DFT results

V₂CrP₆ [P6/mmm, hexagonal]
functional: TM
volume per atom: 12.3 Å³ per atom

MgRh₆Ni [C2/m, monoclinic]
functional: PBEsol
E_form: -0.08 eV per atom

Y6ScInN8 [P2/m], -1.6% uniaxial strain along [100]
functional: GW (G0W0@PBEsol)
computed Eg: 1.11 eV

Ga3B3As4Sb2 [P3m1]
functional: r²SCAN
remark: doubtful: the gap is so narrow that the bands may be crossed or inverted
computed Eg: 0.09 eV